When a (101)-oriented surface of tetrataenite (NiFe) is calculated with DFT-r2SCAN, the r2SCAN-calculated fluorine adsorption energy ΔE_F is -1.09 eV.

When a (121)-oriented orthorhombic Pd5CaAs2 surface (Immm) is calculated with DFT-r2SCAN, the E_vac − E_F is 4.47 eV.

We ran DFT-r2SCAN on the (111) surface of Lu2Au2Sn (P4/mbm) and found that its surface energy is 1.16 J m⁻².

We ran DFT-r2SCAN on the (11-20) surface of Nb4Ru (R-3m) and found that its adsorption energy of the undissociated H2O molecule with the r²SCAN meta-GGA is -0.79 eV.

When orthorhombic Sn8CrCd7Cu16Te16S16 (Fmm2) is calculated with r2SCAN+rVV10, the calculated band-gap energy is 0.00 eV.

We ran DFT-r2SCAN on trigonal Pb3Ca9O2 (P-3m1) and found that its average volume per atom is 25.3 Å3/atom.

We ran DFT-r2SCAN on a (111)-oriented tetragonal Ga2Pt4Ca surface (P42/mnm) and found that its E_vac − E_F is 3.96 eV.

When AgMg2InTe4 (I-42m) is calculated with DFT-r2SCAN, the net magnetization is 0.00 μ_B/atom.